Simulation summary

At the r2SCAN on r2SCAN+rVV10 geometries level, an N atom (in C5H16NSi, which has no bond to the surface; bonded to H, 2 C and Si; donating an H bond to O) of reacted SiMe3(NMe2) (turned into C5H16NSi (with H from the slab, with no bond to the surface)) on α-quartz SiO₂(10-10) with 7.6 vicinal ≡Si-OH per nm² (adsorbate coverage of 0.76 per nm²) (remark: other products may be lower) shows a Q_Bader of N (ground state) of -1.45 e, a Bader charge of N with the core hole (hole charge included) of -1.30 e and an adsorbate Bader electron gain in the core-hole state (overstates charge transfer) of 0.11.

According to r2SCAN ΔSCF on r2SCAN+rVV10 geometries, a surface Hf atom (bonded to 7 O; 3.1 Å below the adsorbate-free surface's top heavy atom) beside intact adsorbed TiF4 on amorphous HfO₂ with a surface OH density of 6.7 nm⁻² (adsorbate coverage of 0.84 per nm²) (remark: its lab check passed, but had no case like this; one small patch, and a learned potential made the glass; partly dissociated, with a bond stretched by over 18%; a bond of the surface opens; less sure for a transition metal in a compound) has a XPS chemical shift of Hf 4f7/2 from the substrate component of 0.55 eV, an initial-state component of the Hf 4f7/2 binding energy shift with respect to the substrate line of 0.42 eV and a Hf 4f7/2 XPS shift due to final-state effects, measured from the substrate's own peak of 0.13 eV.

According to rev-vdW-DF2//r2SCAN+rVV10, the reaction Co* + 2 Cl* + 2 HNMe2(g) → Co(NMe2)2(g) + 2 HCl(g) at the added Co atom (originally bonded to 4 Cl) on CoCl₂(10-14) slab with one more CoCl₂ unit (surface area of 1.49 nm² per cell) (remark: r2SCAN+rVV10 missed its lab check on which materials etch; its electronic state is in doubt) has a ΔE_overall per atom removed of 2.92 eV.

According to DD-r2SCAN, a tungsten dopant on a hafnium site paired with a strontium dopant on a hafnium site in ordered Hf₀.₅Zr₀.₅O₂ (Pc) (chemically ordered alloy, most stable configuration at every charge state) (remark: not checked against measurements) has a (0/-) defect level above the top of the valence band of 3.72 eV, a pressure derivative of the (0/-1) level position above the valence-band maximum of 8 meV/GPa and a shift per unit pressure of the (0/-1) trap depth measured from the conduction band edge, E_C − E_T of 6 meV/GPa.

According to DFT (r2SCAN), an O atom (bonded to 2 In and 2 Zn; to 1 In and 2 Zn without the defect; 2.96 Å from the defect) at an O vacancy holding one H (charge -1; as H on metal; the missing O was bonded to 1 In and 3 Zn; nearest metals In at 1.6 Å, Zn at 2.0 Å, Zn at 2.0 Å, Zn at 2.2 Å and Zn at 3.1 Å) in In-Ga-Zn oxide (amorphous, 2:1:3 metal atomic ratio) (remark: not checked against measurements; a learned potential made the glass; it may ionize in a larger cell; metals trap two of the electrons, and in HSE06 such forms are almost never as stable as charge +1; without the cell's charged background, about 0.2 eV higher per unit of positive charge; with the core hole its sign may differ) has an O 1s binding energy shift in the initial-state approximation, relative to the O mean in the pristine film of -0.18 eV and a change in the atom's initial-state O 1s binding energy on introducing the defect of 0.06 eV.

According to r2SCAN on r2SCAN+rVV10 geometries, an m-ZrO₂ (001) slab in vacuum (P21/c, 6 cation layers) (2×1 cell, bare, doped with 1 N for O and 1 F for O per 54 Å² cell, dopants in the middle layers) (remark: not checked against measurements) has an E_sol, N from HF and NH₃, H₂O given off of 1.825 eV per N and a magnitude of the change in the vacuum-level step ΔE_vac due to doping of 0.12 eV.

According to harmonic transition-state theory on rev-vdW-DF2, the reaction SiHCl₃* → SiHCl₂* + Cl* on Si-terminated TaSi₂(10-12) precovered with 3.9 N(CH₃)₂ per nm² (in-plane cell area 1.53 nm²) (remark: this method missed its lab check on clean surfaces' barriers; the barrier may be too low, as DFT didn't follow the whole path) has a log10 of the forward rate constant in s⁻¹ at 200 °C of 1.4, a log10 of the forward rate constant in s⁻¹ at 300 °C of 3.5, a log10 of the forward rate constant in s⁻¹ at 400 °C of 4.9 and a log₁₀ of the reaction probability per gas-surface collision at 300 °C, without blocking by the layer of -9.9.

According to HSE06 (partly with r2SCAN force constants) + T-matrix, hafnium on a lattice site in Ge (charge q = 0, off-site relaxation of Hf, quasi-interstitial beside the vacant site) (remark: not checked against measurements; rough, as its electronic state depends on the k-points) has a first (lowest) phonon-scattering resonance frequency, from phase shifts, whether sharp or broad of 1.2 THz.

According to DFT (r2SCAN), diffusion of the pair of substitutional B and a vacancy on Si sites along the (103)[010] symmetric tilt grain boundary in C11b WSi2 (remark: not checked against measurements) has an E_m along [010] of 1.62 eV, an E_m along [-301] of 2.53 eV, a migration barrier along the easiest direction, referenced to bulk of 0.92 eV and a migration barrier in the easiest direction minus the bulk's, plus the segregation energy of -1.11 eV.

According to r2SCAN ΔSCF on r2SCAN+rVV10 geometries, an F atom (bonded to 3 Ta of the surface; one of 5 alike) of reacted SF6 (split into FS (on Ta) and 5 × F (on Ta)) on bare Ta(110) (coverage 0.81 per nm²) (remark: its lab check passed, but had no case like this; other products may be lower) has a F 1s core-level binding energy relative to E_F (calibrated against one experimental peak) of 685.49 eV.

At the r2SCAN+rVV10 level, the reaction AlMe3 → AlMe2* + Me* (dissociative adsorption) on Cu(110) surface, no adsorbates or surface termination groups (A = 1.08 nm² per surface cell) shows a zero-point energy correction to the activation energy from the adsorbed state of -0.01 eV, a zero-point vibrational energy (ZPVE) correction to the TS energy, relative to the separated reactants of 0.01 eV, a ZPE correction to the adsorption energy of the unreacted adsorbed state of 0.02 eV and a zero-point vibrational energy (ZPVE) correction to the reaction energy of the product relative to the separated reactants of 0.00 eV.

According to RPBE ΔSCF on r2SCAN+rVV10 geometries, a C atom (in C2H5N; bonded to 3 H and N) of the adsorbed product of the step NMe2* → MeN=CH2* + H* (earlier: NMe2 is adsorbed alone) on adsorbate-free Rh (111) facet (adsorbate coverage of 1.01 per nm²) (remark: its lab check passed, but had no case like this; the product may have lower forms) has a C 1s core-level binding energy relative to E_F (calibrated against one experimental peak) of 285.02 eV.

According to G0W0@ωB97X-D3(BJ)//ωB97X-D3(BJ), gaseous Mo(C4H6)(CO)4 (name: (butadiene)tetracarbonylmolybdenum) (remark: not checked against measurements) has an electron binding energy of occupied level 1, numbered downward from the highest with degenerate levels taken together of 7.5 eV, an electron binding energy of occupied level 2, numbered downward from the highest with degenerate levels taken together of 8.0 eV, an electron binding energy of occupied level 3, numbered downward from the highest with degenerate levels taken together of 8.3 eV, an electron binding energy of occupied level 4, numbered downward from the highest with degenerate levels taken together of 10.0 eV, an electron binding energy of occupied level 5, numbered downward from the highest with degenerate levels taken together of 12.0 eV and an electron binding energy of occupied level 6, numbered downward from the highest with degenerate levels taken together of 13.5 eV.

At the rev-vdW-DF2 level, the reaction SiH4* → SiH3* + H* on Ni/Si-terminated NiSi(111) precovered with 6.9 Cl per nm² (1.16 nm² cell) (remark: this method missed its lab check on clean surfaces' barriers; the layer rearranges into a higher form than its reference, and a lower one may exist) shows a reverse activation barrier from the separately adsorbed products of 0.53 eV.

At the LAK on r2SCAN geometries level, an O atom (bonded to 1 In and 2 Zn at 1.87 to 1.99 Å) in amorphous In-Ga-Zn oxide (In:Ga:Zn = 1:2:1) (defect-free, quenched sample 8) (remark: such values missed their lab check; a learned potential made the glass) shows an oxygen-17 quadrupolar coupling C_Q of 5.28 MHz.

According to DFT (r2SCAN), an H atom (no metal; nearest O at 2.75 and 2.83 Å; H at 0.746 Å) at an O vacancy with two H 2.3 and 2.4 Å away (charge +1; as H2; the missing O was bonded to 3 Ga; the metals nearest to the vacant site are Ga at 1.7 Å, Ga at 2.6 Å, Ga at 2.8 Å, Ga at 2.9 Å and Ga at 3.4 Å) in non-crystalline Ga-Zn oxide of metal composition Ga:Zn = 5:1 (remark: a learned potential made the glass; this form is never the stable one in HSE06) has a N_s↑ − N_s↓ in the atom's PAW sphere of 0.001 electrons.

At the DFT (r2SCAN) level, a lithium dopant on an aluminum site in corundum (Al₂O₃) (net spin moment: 1 μB for charge +1, 0 μB for charge 0) (remark: the spin is unsure; such energies were too low in their lab check) shows a vertical photoluminescence energy for electron capture at charge +1 of 5.70 eV and a vertical hole photoionization energy of the defect in charge state +1 of 1.45 eV.

At the r2SCAN+rVV10//rev-vdW-DF2 level, CO adsorbed on the Al-terminated NiAl(100) surface (remark: the same calculation in rev-vdW-DF2 missed its lab check) shows an adsorption energy, with more negative values meaning stronger binding of -2.04 eV and an E_f [CH₄(g)/H₂O(g)/H₂(g) reference] of 1.03 eV.

At the TASK level, an O vacancy near the interface of orthorhombic Hf0.5Zr0.5O2(100) on amorphous Al2O3 (1.9 Å into the amorphous Al2O3 from interface 2, at a site bonded to 3 Al) (remark: one site in one model; a metastable level in HSE06; not converged with the cell's size; the same calculation in HSE06 missed its lab check) shows a thermodynamic transition level (+1/0) with respect to the valence band maximum of orthorhombic Hf₀.₅Zr₀.₅O₂ of 2.73 eV.

According to HSE06-D3(BJ)//r2SCAN+rVV10, the ligand transfer F* + GeCl4 → Cl* + GeFCl3, which hands Cl to a top Si atom (originally bonded to 3 N and 1 F) on (0001) surface of β-Si₃N₄ covered with 6.0 F/nm² and 6.0 NH/nm² (surface area of 1.50 nm² per cell) (remark: not checked against measurements) has a ΔE_ads before reaction (negative if bound) of -0.48 eV, a reaction energy from the separated reactants to the separated products of 0.66 eV, an energy of reaction from the isolated reactants to the adsorbed products, without desorption of 0.13 eV and an energy to desorb the gaseous product of 0.52 eV.

At the PBEsol on rescaled r2SCAN geometries level, B bound to the Mo vacancy in Mo₃Si (Pm-3n) (B with 2 Si and 6 Mo neighbors) (remark: not checked against measurements) shows a binding energy of interstitial boron to the vacancy excluding ZPE (positive for attraction) of 3.50 eV and a B–vacancy binding energy (relative to interstitial B, positive for attraction, with r2SCAN ZPE correction) of 3.55 eV.

At the DFT (PBEsol) level, the band of the up-and-down vibration of H bonded to three Mo (mixed with the in-plane vibration of H bonded to three Mo; one mode per cell) at the reacting site before the step OMe* + H* → MeOH (earlier: MeOH dissociates at a bond to H) on bare Mo(110) (1.1 nm² cell) (remark: not checked against measurements) shows an IR intensity per cell with the field normal to the surface of 0.5 km/mol.

At the DFT (r2SCAN) level, oxygen interstitial close to the amorphous ZrO₂/amorphous Al₂O₃ interface (in a-ZrO₂, 4.4 Å from interface 2, nearest neighbours 2 O + 1 Zr (q = +2) and 3 Zr (q = -2)) (remark: one site in one model; one charge is only metastable; the glass itself may hold the carrier; the same calculation in HSE06 missed its lab check) shows a +2/+1 trap level above the valence band edge of amorphous ZrO₂ of -0.24 eV.

According to DD-PBE0 on HSE06 geometries, a chromium dopant on an aluminum site in AlN (charge -2, spin 5/2, about C3v symmetry, nucleus: Cr with 4 N at 2.13 to 2.15 Å, part of the defect and with the most spin) has a Voronoi atomic spin population ρ of 4.205 electrons.

At the ωB97X-D3(BJ) level, the transition state of the gas-phase protolysis NbCp(CO)4 + CH3OH → Nb(CH3O)(CO)4 + CpH (singlet path) shows a breaking niobium–carbon bond distance of 2.60 Å, a Nb–C Mayer BO (bond being broken) of 0.86, a breaking hydrogen–oxygen bond distance of 1.32 Å, a H–O Mayer BO (bond being broken) of 0.30, a r_Nb–O (forming bond) of 2.08 Å and a Nb–O Mayer bond order (forming bond) of 0.50.

According to hybrid DFT (HSE06), F at an interstitial site in amorphous In-Ga-Zn oxide (In:Ga:Zn = 2:1:2 at. ratio) (mean over 4 sites with 2 In + 1 Zn around the defect's anion) (remark: a learned potential made the glass; not checked against measurements; a lower hop is often missed; one hop doesn't show how mobile it is) has a lowest single-hop migration barrier of F, charge -1 of 0.85 eV.

According to r2SCAN+rVV10, perovskite BaZrO3 with 1 Mg for Zr and 1 W for Zr in 8 formula units (lowest arrangement found, stress-free, space group C2/m, pseudocubic axes a ≤ b ≤ c) (remark: this method missed its lab check; its symmetry isn't settled) has a soft phonon frequency for polarization along a of 61 cm^-1, a polar soft-mode frequency ω_SM along b of 61 cm^-1, a wavenumber of the soft transverse optical phonon polarised along c of 78 cm^-1, a Δε_soft/ε_ion along a of 0.37, a relative contribution of the soft mode to the lattice dielectric constant along b of 0.37 and a soft-mode fraction of the ionic dielectric constant along c of 0.12.

At the harmonic transition-state theory on optB88-vdW//rev-vdW-DF2 level, Ir(CH₂CHCH₂)(CO)₃(a) → Ir(CH₂CHCH)(CO)₃(a) + H(a) on the Ir(111) facet (remark: the same calculation in rev-vdW-DF2 missed its lab check on barriers; a bond is so stretched that an adsorbate may be little more than its pieces; a ligand is bound by another atom than usual; the barrier may be far too high, as the path may not begin at the reactant's lowest pose; it probably has a faster way to split) shows a log10 of the forward rate constant in s⁻¹ at 200 °C of 6.6, a log10 of the forward rate constant in s⁻¹ at 300 °C of 7.8 and a log10 of the forward rate constant in s⁻¹ at 400 °C of 8.6.

At the PBE0-D3(BJ)//ωB97X-D3(BJ) level, the gas-phase abstraction Rh(acac)(cod) + CH3 → Rh(CH3C(O)CHC(CH2)O)(cod) + CH4 (acac: acetylacetonate, cod: 1,5-cyclooctadiene) (remark: the same calculation in ωB97M-V missed its lab check on transition metals' reaction enthalpies) shows a 298 K reaction enthalpy of -47.1 kJ/mol.

At the PBEsol on HSE06 geometries level, a carbon dopant on a nitrogen site paired with a carbon dopant on a boron site in h-BN (at the measured lattice, charge -1, spin 1/2, about C2v symmetry, nucleus: B with 2 N at 1.46 to 1.47 Å and 1 C at 1.48 Å, 2.51 Å from the atom with the most spin, mean of 2 alike) shows an a_iso(¹¹B) of 2.75 MHz, a ¹¹B anisotropic hyperfine constant b (A∥ = a + 2b) of 3.48 MHz, a C_Q(¹¹B) of 3.33 MHz and a Voronoi atomic spin population ρ of 0.055 electrons.

According to HSE06 + transition-state theory with a kT/h prefactor, an O vacancy near the interface of amorphous Al2O3 on β-Ga2O3(-201) (0.8 Å into the β-Ga2O3 from interface 2, total charge +1, reaction: H in the O vacancy → the vacancy + H on a nearby anion) (remark: one path at one site in one model; not checked against measurements) has a lg(k_f/s⁻¹), ZPE-corrected, at 125 °C of -10.3, a lg(k_f/s⁻¹), ZPE-corrected, at 400 °C of -0.6, a log10 of the ZPE-corrected reverse rate constant in s⁻¹ at 125 °C of -2.4 and a log10 of the ZPE-corrected reverse rate constant in s⁻¹ at 400 °C of 4.1.

At the DFT (r2SCAN) level, MgF₂ (P4₂/mnm) (rutile-type, tension parallel to [110] (other stress components fully relaxed)) (remark: this method missed its lab check; in r2SCAN an instability sets in before the peak) shows an ideal tensile strength σ_ideal at the first Cauchy stress maximum of 15.4 GPa and an ideal strength to Young's modulus ratio of 0.074.